Computed values

compound & symmetry & system & method & remark & result \\
\hline
Ga-atom interstitial in amorphous SiCN:H film material with hydrogen concentration of 21 at.% & - & defect charge 0, energetically preferred site of each cell, arithmetic mean over cells & r²SCAN & this method missed its lab check; the glass is a bond-switching model; the guest binds to a flaw of the glass in some cells & distance from Ga to its nearest atom 1.98 Å \\
the gas-phase dissociation TaF2 → TaF + F & - & - & r²SCAN-D4//ωB97X-D3(BJ) & not checked against measurements; a ground state's spin is unsure & bond dissociation energy at 0 K 6.96 eV \\
HfO$_2$ (Pca2₁) doped with Si at 6.25% of the cation sublattice & - & (001) epitaxial film, +1% biaxial strain, alloy modeled by one Hf$_{30}$Si$_2$O$_{64}$ SQS, polarization reversal of 32 formula units along the lowest path found without constraints & r²SCAN+rVV10 & not checked against measurements; the polar phase is strongly distorted; the path passes a structure below both polar states & switching barrier 2.5 meV per formula unit \\
reaction BC* → B* + C* on Si-terminated tetragonal MoSi2(112) & - & - & r²SCAN+rVV10//rev-vdW-DF2 & the same calculation in rev-vdW-DF2 missed its lab check; the saddle has no imaginary mode on a rigid slab; the surface itself rearranges & activation barrier from the adsorbed reactant 2.13 eV \\
Zn,O-codoped wurtzite GaN with 2.08% of the cation sites occupied by Zn and 2.08% of the anion sites by O & - & zero external stress, random alloy modelled by one Ga$_{47}$ZnN$_{47}$O SQS & r²SCAN & the same calculation in r2SCAN+rVV10 missed its lab check & optical permittivity perpendicular to c 5.36; optical permittivity along c 5.52 \\
metathesis reaction HfCl$_4$ + Al(C$_2$H$_5$)$_3$ → Hf(C$_2$H$_5$)Cl$_3$ + Al(C$_2$H$_5$)$_2$Cl in the gas phase & - & - & CCSD(T)//ωB97X-D3(BJ) & not checked against measurements & reaction enthalpy at 298 K 6.7 kJ/mol \\
amorphous In$_2$O$_3$ (a-In$_2$O$_3$) & - & In atom (bonded to 5 O; to 4 O without the defect; 3.08 Å from the defect) at an O vacancy holding one H (charge +1; as H on metal; the missing O was bonded to 3 In; nearest metals In at 1.6 Å, In at 2.2 Å, In at 2.4 Å, In at 3.1 Å and In at 3.8 Å) & HSE06 on r²SCAN geometries & such values missed their lab check, which had only other elements; a learned potential made the glass; includes a lasting rearrangement of the glass & quadrupole coupling C_Q of ¹¹⁵In 166 MHz \\
adsorbed Ta(CH$_3$)F$_4$ on Al-terminated Al$_3$Ta(110) & - & - & rev-vdW-DF2 & this method missed its lab check; some starts fell apart, so it may be short-lived & formation energy (against Ta(s), CH4(g), HF(g) and H2(g)) -5.51 eV \\
Li$_2$RhGa & F-43m, No. 216 & DFT-r2SCAN optimised crystal structure & HSE & - & product ρλ of resistivity and mean free path (constant mean free path) 9.48 ×10⁻¹⁶ Ω m² \\
a-InGaZnO (In:Ga:Zn = 1:2:1) & - & Ga atom (bonded to 4 O; 3.90 Å from the defect) at an O vacancy (charge +2; the missing O was bonded to 2 Ga and 1 Zn; nearest metals Zn at 2.2 Å, Ga at 2.3 Å, Ga at 2.6 Å, Zn at 3.3 Å and Zn at 3.5 Å) & r²SCAN & such values missed their lab check; a learned potential made the glass; the sign means little, as η is near 1 & quadrupole coupling C_Q of ⁷¹Ga -13.5 MHz; field-gradient asymmetry η 0.93 \\
AlN(10-10), with one NH2 on each top Al and one H on each top N & - & band of the N-H stretch of weakly hydrogen-bonded NH bonded to three Al (one mode per cell) at the reacting site before the step N-H* + Hf(NEtMe)4 → N-Hf(NEtMe)3* + HNEtMe, 0.9 nm² cell & rev-vdW-DF2 & - & harmonic wavenumber 3172 cm-1 \\
ZrO$_2$(-111) (monoclinic, hydroxylated, bridging OH at 4.5 nm⁻²) & - & C atom (bonded to 2 C and O) of intact adsorbed acetylacetone (enol), adsorption density 0.75 nm⁻² & r²SCAN ΔSCF on r²SCAN+rVV10 geometries & its lab check passed, but had no case like this; at best metastable, as a reacted form is lower; a bond of the surface opens & core-level C 1s binding energy (from the vacuum level of the adsorbate-free surface, calibrated to one measured line) 291.56 eV \\